DFT results

Ca2Cu7Zn3 [P2/m, monoclinic] / r²SCAN / bulk modulus K: 93 GPa
Sc2PtGa3 [Fmmm, orthorhombic] / r²SCAN / DOS at the Fermi level (SOC included): 0.45 per eV per atom
Ba2Ni5Si4 [C2/m, monoclinic] / r²SCAN / unscreened Drude plasma energy: 3.03 eV / smallest principal value of unscreened ħω_p: 1.86 eV / lowest plasmon energy ħω_pl: 12.28 eV / −Re(ε)/Im(ε) at a wavelength of 633 nm: 0.13 / total solar absorptance of an opaque surface: 48 % / daylight transmission at 10 nm thickness: 39 %
Y5AlSi5 [Cmcm, orthorhombic] / r²SCAN / DOS(E_F): 0.48 per eV per atom
Y2In3 [Fdd2] / r²SCAN / C11: 117 GPa / C12: 37.7 GPa / C13: 37.3 GPa / C22: 114 GPa / C23: 44.4 GPa / C33: 111 GPa
Ru(HF2)F3 [C2/c, monoclinic] / r2SCAN+rVV10 / main component V_zz of the EFG tensor at Ru: 3.21 ×10²¹ V/m² / Ru-site field-gradient asymmetry parameter: 0.91 / magnitude of e²qQ/h at the Ru site: 35.7 MHz / highest-frequency Ru NQR line: 9.57 MHz / main component V_zz of the EFG tensor at H: 0.86 ×10²¹ V/m² / H-site field-gradient asymmetry parameter: 0.33
CeAgI6 [P-1, triclinic] / r2SCAN+rVV10 / mean Bader effective charge Q_B of Ag: 0.39 e / mean Bader effective charge Q_B of Ce: 1.83 e / mean Bader effective charge Q_B of I: -0.37 e
CoNi2AgN [P4/mmm] / r²SCAN / main component V_zz of the EFG tensor at Co: -7.01 ×10²¹ V/m² / Co-site field-gradient asymmetry parameter: 0.00 / magnitude of e²qQ/h at the Co site: 71.1 MHz / highest-frequency Co NQR line: 15.2 MHz / main component V_zz of the EFG tensor at Ni: 3.63 ×10²¹ V/m² / Ni-site field-gradient asymmetry parameter: 0.84
Ca2LaGe4 [Immm, orthorhombic] / r²SCAN / magnitude of e²qQ/h at the La site: 33.9 MHz / highest-frequency La NQR line: 7.25 MHz
CaCu2GeS4 [I-42m, tetragonal] / r²SCAN / heat of formation: -0.87 eV/atom
Co(BF4)2 [C2/c, monoclinic] / r2SCAN+U+rVV10 / effective DOS N_v (T = 300 K): 2.1e+21 cm^-3 / valence-band separation E_v1 − E_v2 within the VBM spin channel: 0.00 eV / energy separation between the spin-up and spin-down valence-band maxima: 0.89 eV
PaNiAs [P-6m2, hexagonal] / r²SCAN / Drude plasma energy ħΩ_p: 0.49 eV / rms band velocity at the Fermi level: 1.31 ×10⁵ m/s / bulk resistivity × electron mean free path: 290 ×10⁻¹⁶ Ω m² / lowest plasma frequency ω_p: 0.45 eV / Drude plasma energy (maximum over directions): 0.57 eV / best-axis ρλ: 230 ×10⁻¹⁶ Ω m²
Mn3PtTe8 [R-3m, rhombohedral] / r2SCAN+rVV10 / maximum ρλ over the transport axes: 31.6 ×10⁻¹⁶ Ω m² / spin polarization P of the electric current: 56 %
Cr2OSe [P21/m, monoclinic] / r²SCAN / Cr–O nearest-neighbor distance: 1.98 angstrom / Cr–Se nearest-neighbor distance: 2.56 angstrom
Mg8AgZn2 [C2/m] / r²SCAN / spectral width of the indefinite-permittivity range: 0.00 eV / mean imaginary dielectric constant ε₂ due to interband transitions at wavelengths of 800 to 2500 nm: 60
Ca2CuSn2 [C2/m, monoclinic] / r²SCAN / absorptive part of the interband relative permittivity at 0.5 eV: 11 / absorptive part of the interband relative permittivity at 0.75 eV: 9.2 / absorptive part of the interband relative permittivity at 1 eV: 11 / absorptive part of the interband relative permittivity at 1.25 eV: 12 / absorptive part of the interband relative permittivity at 1.5 eV: 15 / absorptive part of the interband relative permittivity at 2 eV: 22
BaIrZnGa2 [P4/mmm] / r²SCAN / spectral width of the indefinite-permittivity range: 0.00 eV / mean imaginary dielectric constant ε₂ due to interband transitions at wavelengths of 800 to 2500 nm: 5.2
PbPtNpO6 [P-31c, trigonal] / r²SCAN / distance to the convex hull: 54 meV/atom / crystal binding energy relative to isolated atoms: 5.15 eV/atom / D_calc: 8.96 g/cc / energy of formation including the spin-orbit interaction: -1.829 eV/atom
Gd3TaO7 [P-1, triclinic] / r²SCAN / unsigned on-site spin magnetic moment (Gd, w/ SOC): 6.81 μ_B
Ca2Cu5Zn5 [Pmmm, orthorhombic] / r²SCAN / DOS(E_F): 0.36 per eV per atom
Na10EuSn12 [I-43m, cubic] / r²SCAN / largest sphere-integrated spin magnetic moment: 6.87 μ_B
NaTbP2S6 [P-1, triclinic] / r²SCAN / electron effective mass at 5° from [01−1]: 0.71 m_e / electron mass in a direction 13° away from the perpendicular to the b–c plane: 1.5 m_e / electron effective mass at 16° from [011]: 1.9 m_e
Yb2CuOsO6 [C2/m, monoclinic] / r2SCAN+U / DOS(E_F): 1.17 per eV per atom
RbSbS2 [P-1, triclinic] / r2SCAN+rVV10 / modulus of rigidity: 12.0 GPa / Young's modulus (Y): 30.3 GPa / Poisson ratio (ν): 0.27 / D_calc: 3.85 g/cc / bulk modulus of elasticity: 21.1 GPa / universal elastic anisotropy index: 0.89
MnPd2Ag [P4/mmm, tetragonal] / r²SCAN / bulk modulus K: 137 GPa
SbAs3 [R-3m, rhombohedral] / r2SCAN+rVV10 / main component V_zz of the EFG tensor at Sb: -3.99 ×10²¹ V/m² / Sb-site field-gradient asymmetry parameter: 0.00 / magnitude of e²qQ/h at the Sb site: 52.4 MHz / highest-frequency Sb NQR line: 15.7 MHz / main component V_zz of the EFG tensor at As: -6.42 ×10²¹ V/m² / As-site field-gradient asymmetry parameter: 0.80
Hf2ON2 [P21/m, monoclinic] / r²SCAN / Hf 5d electron count per atom (filled states): 1.9 / occupied Hf 5d band center relative to the valence band maximum: -3.53 eV / O 2p electron count per atom (filled states): 4.8 / occupied O 2p band center relative to the valence band maximum: -3.78 eV / N 2p electron count per atom (filled states): 4.2 / occupied N 2p band center relative to the valence band maximum: -2.50 eV
CuAgAuZn3 [P21/m] / r²SCAN / spectral width of the indefinite-permittivity range: 0.00 eV / mean imaginary dielectric constant ε₂ due to interband transitions at wavelengths of 800 to 2500 nm: 25
C13H22O5 [P-1, triclinic] / r2SCAN+rVV10 shifted to the HSE06 gap / refractive index at 41° from [001] at a wavelength of 589 nm: 1.58 / refractive index at 56° from [001] at a wavelength of 589 nm: 1.61 / principal refractive index at 589 nm (48° from a): 1.62
Ba4Ag3Ga [Pmm2, orthorhombic] / r²SCAN / C11: 31.1 GPa / C12: 20.7 GPa / C13: 18.1 GPa / C22: 43.4 GPa / C23: 15.2 GPa / C33: 29.5 GPa
Y3Mg3Pt2Cu [P-62m, hexagonal] / r²SCAN / absorptive part of the interband relative permittivity at 0.5 eV: 78 / absorptive part of the interband relative permittivity at 0.75 eV: 63 / absorptive part of the interband relative permittivity at 1 eV: 37 / absorptive part of the interband relative permittivity at 1.25 eV: 27 / absorptive part of the interband relative permittivity at 1.5 eV: 14 / absorptive part of the interband relative permittivity at 2 eV: 19
C36H26S4 [P-1, triclinic] / r2SCAN+rVV10 / C–H nearest-neighbor distance: 1.08 angstrom / shortest C–C bond length: 1.37 angstrom / C–S nearest-neighbor distance: 1.74 angstrom